* ordered Hf<sub>0.25</sub>Ti<sub>0.75</sub>FeSb [I-42m]: r2SCAN meta-GGA compression modulus 107 GPa
* KCl(100) (Fm-3m) on NaCl(100) (Fm-3m): r2SCAN+rVV10 with HSE06 band edges valence-band edge of KCl above that of NaCl 0.0677 eV, conduction-band edge of KCl above that of NaCl -0.0239 eV
* TiN contact on CdSe(000-1): r2SCAN meta-GGA interface energy 1.40 J m-2
* Fm-3m KBr(100) on P4/nmm BaHI(001): r2SCAN+rVV10 W<sub>sep</sub> 0.255 J m-2, minimum distance across the interface d<sub>min</sub> 3.36 Å, dipole-induced potential shift at the interface -1.27 eV
* Fm-3m KBr(100) on P42/mnm TiO2(100): r2SCAN+rVV10 with HSE06 band edges valence-band edge of KBr above that of TiO<sub>2</sub> 1.38 eV, conduction-band edge of KBr above that of TiO<sub>2</sub> 3.53 eV
* KTbS<sub>2</sub>(0001) (R-3m)/Al<sub>2</sub>O<sub>3</sub>(0001) (R-3c) junction: r2SCAN+rVV10 W<sub>sep</sub> 0.715 J m-2, minimum distance across the interface d<sub>min</sub> 2.49 Å, dipole-induced potential shift at the interface -2.37 eV
* 1L-ZrS<sub>2</sub>/1L-PtSeTe: r2SCAN+rVV10 with HSE06 band edges (remark: unreliable, as it has next to no gap; this method failed a lab check: barrier for holes) valence-band edge of PtSeTe above that of ZrS<sub>2</sub> 1.87 eV
* KAlF<sub>4</sub>(001) (P4/mbm) on Bi<sub>12</sub>GeO<sub>20</sub>(100) (I23): r2SCAN+rVV10 with HSE06 band edges valence-band edge of KAlF<sub>4</sub> above that of Bi<sub>12</sub>GeO<sub>20</sub> -2.71 eV, conduction-band edge of KAlF<sub>4</sub> above that of Bi<sub>12</sub>GeO<sub>20</sub> 3.62 eV